formula; system; method; remark; result
amorphous SiO2 with a surface OH density of 4.1 nm⁻²; "C atom (in a molecule with no bond to the surface; bonded to 3 H and C; 3.2 Å above the adsorbate-free surface's top heavy atom; one of 2 alike) of intact adsorbed GaEt3, θ = 0.69 nm⁻²"; r²SCAN ΔSCF on r²SCAN+rVV10 geometries; "not checked against measurements; one small patch, and a learned potential made the glass; the surface is metastable, as it has a lower form"; "core-level C 1s binding-energy shift (relative to C bonded to 3 H and C in gaseous GaEt3) -1.04 eV; initial-state part of the C 1s shift (relative to C bonded to 3 H and C in gaseous GaEt3) -0.51 eV; final-state (screening) part of the C 1s shift (relative to C bonded to 3 H and C in gaseous GaEt3) -0.53 eV"
OH-terminated amorphous HfO2 (6.7 OH nm⁻²); "HfCl4 adsorbed on a full inhibitor layer of methanesulfonic acid (bound by MeSO3H + OH* → CH3SO3* + H2O; 4.2 per nm²), less one molecule per cell,, at a gas pressure of 10 Pa, in a 1.19 nm² simulation cell"; transition-state theory on ωB97M-V//r²SCAN+rVV10; "not checked against measurements; one patch of a glass that a learned potential made; the reference layer relaxed to a lower form; with estimated vibrations"; log10 of the equilibrium fractional coverage by the intact molecule, ignoring reactions (250 °C) -0.6